* 4H-silicon carbide, Ni interstitial (Ni_i), 4H polytype, charge state 0: r2SCAN meta-GGA (remark: such values missed their lab check; the frozen core may make Si's shifts 10 to 20% too large) initial-state Si 2p BE shift vs. the perfect crystal (avg. of 2 atoms, 2.2 Å from defect center) 0.17 eV, initial-state Si 2p BE shift vs. the perfect crystal (avg. of 4 atoms, 2.3 Å from defect center) 0.17 eV